PBEsol predicts that CsNa2LaCl6 [R3, no. 146] has a ΔE_f of -2.12 eV atom⁻¹.
LDA gives Sb2BiPTe2Se4 [Cm, no. 8] a bulk modulus B_0 of 33 GPa.